First-principles data

Formula  Functional  Result
gas-phase ligand exchange Nb((CH3)3CN)(N(CH3)2)3 + BCl3 → Nb((CH3)3CN)(N(CH3)2)2Cl + BCl2N(CH3)2  ωB97X-D3(BJ)  r(Nb–Cl) for the bond formed in the first product 2.36 angstrom; Mayer's bond order for the new niobium-chlorine bond in the first-listed product 0.91; charge on Nb in the first product from Hirshfeld population analysis 0.74 e; B-N distance (new bond, second product) 1.39 angstrom; Mayer bond index for the B-N bond formed in the second product 1.48; Hirshfeld charge on B in the second product 0.16 e
homogeneous gas-phase silylation step NbCl<sub>5</sub> + Si<sub>2</sub>Cl<sub>6</sub> → Nb(SiCl<sub>3</sub>)Cl<sub>4</sub> + SiCl<sub>4</sub>  ωB97X-D3(BJ)  d(Nb-Cl) for the reacting bond of reactant 1 2.30 angstrom; Mayer bond order in reactant 1 of the Nb–Cl bond involved in the reaction 1.13; Hirshfeld partial charge on the Nb atom of the first reactant 0.74 e; bond length r(Si–Si) for the reacting bond of reactant 2 2.31 angstrom; Mayer bond order (MBO) of the second reactant's reacting Si–Si bond 0.90; partial atomic charge (Hirshfeld) on the reacting silicon of the second reactant 0.24 e